Computed values

formula, space group, case, lab value, method, remark, result
ordered ZnSe₀.₅Te₀.₅, P3m1, -, "ZnSe0.5Te0.5 (alloy, F-43m): band gap = 2.12 eV", GW (G0W0@PBE), -, calculated E_gap 1.2 eV
HfO₄Si, Cmmm, "+2.4% biaxial strain in (001), no Poisson relaxation", -, GGA-PBE, -, strain energy Es 17.97 meV atom⁻¹; avg. in-plane stress (+ = tension) 11.03 GPa
Hf₂O₉Sr₃Zr, P4/mmm, "-2.25% biaxial strain in (110), no Poisson relaxation", -, r²SCAN, -, calculated E_gap 4.1 eV
C₂VW, Pmm2, -, -, GGA-PBE, without LO-TO splitting, highest Γ-point phonon frequency 632 1/cm
K₂Se₅Sn₂, C2/c, biaxially strained by +2% in the (010) plane, -, GGA-PBEsol, -, a-axis lattice constant 11.78 Å; cell length b 8.001 Å; unit-cell edge length c 12.12 Å; crystal density 4.339 g/cm³; mean nearest-neighbour (NN) spacing 2.735 Å; smallest first-neighbour distance of potassium 3.274 Å
AuInSb₂, P3m1, -, -, GGA-PBEsol, -, DOS near EF (about ±0.2 eV) 0.519 states/eV per atom; average electron speed at the Fermi level 6.581 10⁵ m/s
Ga3AlAs4, Cm, +1% biaxial strain in the (001) plane, "Ga0.75Al0.25As (alloy, F-43m): band gap = 1.81 eV (film, 300 K, direct, reflectivity)", GLLB-SC, -, calculated E_gap 1.2 eV
ReS₈Ta₂W, Pmm2, "+2% biaxial strain in (010), no Poisson relaxation", -, PBE+D3(BJ), -, mean nearest-neighbour (NN) spacing 2.425 Å; smallest first-neighbour distance of tantalum 2.452 Å; maximum distance from Ta to its first-shell neighbors 2.469 Å
Dy6AuCd, Pm-3, at 6 GPa, -, MACE-MPA-0 (machine-learned potential), -, volume 25 Å³/atom
Al₂O₅Sn, Pnma, -, -, MACE-MPA-0+D3(BJ) (machine-learned potential), without LO-TO splitting, highest Γ-point phonon frequency 953 1/cm
PdS₂, -, 2D sheet, -, GGA-PBEsol, -, CBM depth below vacuum 4.3 eV
cubic perovskite F₃KNi, -, -, -, PBEsol+U, not the ground state, lowest Γ-point phonon frequency excluding acoustic modes (imaginary reported as negative) 130.1 1/cm